- PuIr3B2 in P6/mmm: DFT (r2SCAN) net moment 0.87 μB/atom